## Zr4RhIn (space group P4/mmm)
LDA results
DOS within ~0.2 eV of E<sub>F</sub>: 0.779 states/eV per atom